Simulation summary

HSE06 gives the Oᵢ–Hᵢ center in sapphire (aluminum(III) oxide) (charge 0, spin 1/2, about C1 symmetry, nucleus: O with 1 H at 1.00 Å and 2 Al at 1.82 to 1.95 Å, part of the defect, 1.86 Å from the atom with the most spin) (remark: this charge is never the stable one) a Np↑ − Np↓ in the atom's PAW sphere of 0.315 electrons. HSE06 at r²SCAN's lattice predicts that the Fᵢ–C_{Si} center in elemental silicon (charge -1, Cs but nearly C2v symmetry, local vibrational mode: the highest of 3) has a vibrational wavenumber in the harmonic approximation using a cell with 64 sites and a single k point of 663 cm^-1. HSE06 predicts that a single oxygen vacancy with an added NH unit near the amorphous Al₂O₃/amorphous InGaZnO₄ heterointerface (depth in a-InGaZnO₄ = 0.7 Å, relative to interface 2) (remark: one site in one model) has a total spin magnetization in charge state +1 of 1 μ_B and a max. Hirshfeld spin per atom (N, q = +1) of 0.73 μ_B. r²SCAN+rVV10 gives SiMe3(NMe2) adsorbed on bare amorphous InGaZnO4 (coverage 0.86 per nm², intact) (remark: one small patch, and a learned potential made the glass) a Q_Bader(adsorbate), net of 0.15 e and a shift in the local vacuum level above the surface upon adsorption of -1.19 eV.